Simulation summary

Sc3TiN4 in Pm-3m, No. 221 by PBE -> enthalpy of formation -1.9 eV/atom
TaNbAsP(010) slab in Imm2, No. 44, 3.4 Å thick layer by PBE -> mean nearest-neighbour (NN) spacing 2.458 Å, geometric slab thickness excluding atomic radii 4.781 Å, shortest interatomic contact 2.416 Å
trigonal tellurium(0001) slab, 11.9 Å thick layer by PBEsol+D3 (remark: doubtful: it includes the strain energy of another functional's geometry) -> E_surf 0.6 J m⁻²
ilmenite-type MnNiO3 in R-3, (0001) surface, 4.6 Å film by PBE (remark: not the ground state; doubtful) -> largest local spin magnetic moment μ_spin 2.145 μ_B